Computed values

DD-r²SCAN run on α-Al2O3 (#167), bromine-on-oxygen substitution (Br_O), net spin 1 μB at charge +2 and 0 μB at charge +1, in a metastable form at charge +2 (remark: one charge is never the lowest (negative U)) finished: configuration-coordinate difference ΔQ between the q = +2 and q = +1 equilibrium geometries = 6.12 amu^½ Å, largest atomic displacement between the +2 and +1 charge states = 0.76 angstrom
DD-r²SCAN run on beta-Si3N4, selenium-on-nitrogen substitution (Se_N), on the N site with 3 Si neighbours at a mean 1.73 Å, net spin 1 μB at charge 0 and 0 μB at charge -1 (remark: one charge is never the lowest (negative U)) finished: configuration-coordinate difference ΔQ between the q = 0 and q = -1 equilibrium geometries = 2.22 amu^½ Å, largest atomic displacement between the 0 and -1 charge states = 0.38 angstrom
DFT-HSE06 run on InGaZnO4 (indium gallium zinc oxide) (#10), fluorine interstitial complexed with a hydrogen interstitial (F_i–H_i), with its cations ordered, net spin 2 μB at charge +2 and 1 μB at charge +1 (remark: the same atoms are lower as another defect) finished: configuration-coordinate difference ΔQ between the q = +2 and q = +1 equilibrium geometries = 3.22 amu^½ Å, largest atomic displacement between the +2 and +1 charge states = 0.22 angstrom
DFT-HSE06 run on monoclinic HfO2 (#14), titanium interstitial (Ti_i), net spin 1 μB at charge -1 and 0 μB at charge -2 finished: configuration-coordinate difference ΔQ between the q = -1 and q = -2 equilibrium geometries = 2.71 amu^½ Å, largest atomic displacement between the -1 and -2 charge states = 0.15 angstrom
DD-r²SCAN run on alpha-quartz SiO2, magnesium-on-silicon substitution complexed with a tin-on-silicon substitution (Mg_Si–Sn_Si), net spin 1 μB at charge +1 and 0 μB at charge 0 (remark: it has rearranged away from the named sites; the same atoms are lower as another defect) finished: configuration-coordinate difference ΔQ between the q = +1 and q = 0 equilibrium geometries = 4.52 amu^½ Å, largest atomic displacement between the +1 and 0 charge states = 0.55 angstrom
DD-r²SCAN run on wurtzite GaN, boron-on-gallium substitution complexed with a gallium vacancy (B_Ga–V_Ga), net spin 3 μB at charge 0 and 2 μB at charge -1, in a metastable form at charge -1 (remark: the spin is unsure) finished: configuration-coordinate difference ΔQ between the q = 0 and q = -1 equilibrium geometries = 1.72 amu^½ Å, largest atomic displacement between the 0 and -1 charge states = 0.12 angstrom
DFT-HSE06 run on 4H-SiC, gold-on-silicon substitution (Au_Si), on the hexagonal site of Si, net spin 2 μB at charge -1 and 1 μB at charge -2 finished: configuration-coordinate difference ΔQ between the q = -1 and q = -2 equilibrium geometries = 1.10 amu^½ Å, largest atomic displacement between the -1 and -2 charge states = 0.06 angstrom
HISS run on diamond cubic Si, substitutional selenium (Se_Si), net spin 1 μB at charge +1 and 0 μB at charge 0 finished: configuration-coordinate difference ΔQ between the q = +1 and q = 0 equilibrium geometries = 0.33 amu^½ Å, largest atomic displacement between the +1 and 0 charge states = 0.02 angstrom
DD-r²SCAN run on monoclinic ZrO2 (P21/c), Hg on Zr's site, net spin 0 μB at charge 0 and 1 μB at charge -1, in a metastable form at charge -1 (remark: one charge is never the lowest (negative U)) finished: configuration-coordinate difference ΔQ between the q = 0 and q = -1 equilibrium geometries = 8.44 amu^½ Å, largest atomic displacement between the 0 and -1 charge states = 0.75 angstrom
DD-r²SCAN run on wurtzite AlN (#186), germanium-on-aluminum substitution (Ge_Al), net spin 0 μB at charge +1 and 1 μB at charge 0 (remark: one charge is never the lowest (negative U)) finished: configuration-coordinate difference ΔQ between the q = +1 and q = 0 equilibrium geometries = 2.43 amu^½ Å, largest atomic displacement between the +1 and 0 charge states = 0.21 angstrom
DFT-r2SCAN run on ordered Hf0.5Zr0.5O2 (#7), magnesium-on-hafnium substitution (Mg_Hf), net spin 1 μB at charge +1 and 0 μB at charge 0, in a metastable form at charge 0 (remark: the same atoms are lower as another defect) finished: configuration-coordinate difference ΔQ between the q = +1 and q = 0 equilibrium geometries = 2.41 amu^½ Å, largest atomic displacement between the +1 and 0 charge states = 0.21 angstrom
DFT-HSE06 run on zinc-blende SiGe (F-43m), vacancy of Si, an ordered alloy, net spin 3 μB at charge -1 and 2 μB at charge -2 (remark: the spin is unsure) finished: configuration-coordinate difference ΔQ between the q = -1 and q = -2 equilibrium geometries = 3.26 amu^½ Å, largest atomic displacement between the -1 and -2 charge states = 0.16 angstrom